Calculated properties

compound & space group & method & remark & result \\
\hline
Ag2Au6Cu & #12 & r2SCAN & - & DOS at EF with SOC 0.27 per eV per atom \\
half-Heusler IrSnTi & - & r2SCAN & - & DOS at EF with SOC 1.04 per eV per atom \\
Cr2Si2U & #139 & r2SCAN & - & DOS at EF with SOC 0.92 per eV per atom \\
IrLaMgO6 & #149 & r2SCAN & - & DOS at EF with SOC 0.44 per eV per atom; cohesive energy with SOC 5.23 eV/atom \\
Pt4Sc5Zn & #123 & r2SCAN & - & DOS at EF with SOC 0.44 per eV per atom; cohesive energy with SOC 5.33 eV/atom \\
MnPtZn4 & #65 & r2SCAN & - & DOS at EF with SOC 0.27 per eV per atom; cohesive energy with SOC 2.67 eV/atom \\
BiO12Tm6 & #148 & r2SCAN & 4f levels left out & DOS at EF with SOC 0.42 per eV per atom \\
AlGa2PdPt2Zr3 & #38 & r2SCAN & - & DOS at EF with SOC 0.24 per eV per atom \\
AuO6Sb2 & #14 & r2SCAN & - & DOS at EF with SOC 0.11 per eV per atom \\
LaPtH5 & C2/c & r2SCAN & - & DOS at EF with SOC 0.08 per eV per atom; cohesive energy with SOC 3.51 eV/atom \\
Ba2IrO6Sc & #225 & r2SCAN & - & DOS at EF with SOC 0.26 per eV per atom \\
LaPt4Rh & #65 & r2SCAN & - & DOS at EF with SOC 0.53 per eV per atom; cohesive energy with SOC 5.69 eV/atom \\
Au3NiY4 & #25 & r2SCAN & - & DOS at EF with SOC 0.63 per eV per atom \\
Ti5TaNb2 & Cm & r2SCAN & - & DOS at EF with SOC 1.22 per eV per atom; cohesive energy with SOC 5.34 eV/atom \\
Ni2PtSc4 & #166 & r2SCAN & - & DOS at EF with SOC 0.62 per eV per atom; cohesive energy with SOC 4.96 eV/atom \\
CaPdAu4 & F-43m & r2SCAN & - & DOS at EF with SOC 0.24 per eV per atom \\
As3La2PtRh4 & #115 & r2SCAN & - & DOS at EF with SOC 0.44 per eV per atom \\
HHfSb & #187 & r2SCAN & - & DOS at EF with SOC 0.003 per eV per atom \\
Pt12VZr3 & #123 & r2SCAN & - & DOS at EF with SOC 0.30 per eV per atom; cohesive energy with SOC 6.12 eV/atom \\
Hf3Pd12Au & P4/mmm & r2SCAN & - & DOS at EF with SOC 0.26 per eV per atom \\
NiPdSnY & #216 & r2SCAN & - & DOS at EF with SOC 0.56 per eV per atom \\
TiAuSi2 & Cmcm & r2SCAN & - & DOS at EF with SOC 0.47 per eV per atom \\
LaIrIn2Bi & P4/mmm & r2SCAN+rVV10 & - & DOS at EF with SOC 0.87 per eV per atom \\
As3C3Ta4Zr2 & #15 & r2SCAN & - & DOS at EF with SOC 0.23 per eV per atom \\
Al2Au12Zn5 & #12 & r2SCAN & - & DOS at EF with SOC 0.25 per eV per atom \\
Cs2O8Pt3 & #12 & r2SCAN & - & DOS at EF with SOC 0.09 per eV per atom \\
Ba2TeI & R-3m & r2SCAN+rVV10 & - & DOS at EF with SOC 0.45 per eV per atom \\
Ca3Pt8As & R3m & r2SCAN & - & DOS at EF with SOC 0.46 per eV per atom \\
NbRu2Ta & #123 & r2SCAN & - & DOS at EF with SOC 0.82 per eV per atom; cohesive energy with SOC 6.85 eV/atom \\
Ag9Au2Cu & #2 & r2SCAN & - & DOS at EF with SOC 0.26 per eV per atom \\
Bi4SnY5 & #87 & r2SCAN+rVV10 & - & DOS at EF with SOC 0.24 per eV per atom \\
Ge2S3SbSc6 & #12 & r2SCAN & - & DOS at EF with SOC 0.22 per eV per atom \\